DFT results

We ran PET-MAD-S 1.6 (machine-learned potential) on Cs4SeTe (space group P4/mmm) and found that its bulk modulus is 12 GPa.